Within ωB97M-V without VV10//ωB97X-D3(BJ), gaseous IrHCl2 (name: dichlorohydridoiridium) (remark: not checked against measurements) is found to have a static isotropic electronic polarizability α_iso of 10.5 Å³.